DFT results

Within HLE17, Pb substituting for As in SrAs [P-6m2] (4.17% Pb) is found to have a calculated maximum gap around the Fermi energy of 0.375 eV and a calculated ε(lowest unoccupied) − ε(highest occupied) of 0.000 eV.
C [Fd-3m, #227] was studied in WC, where its calculated maximum gap around the Fermi energy equals 4.066 eV and its calculated ε(lowest unoccupied) − ε(highest occupied) equals 4.066 eV. Experimentally, it has a band gap of 5.5 eV (diamond, bulk).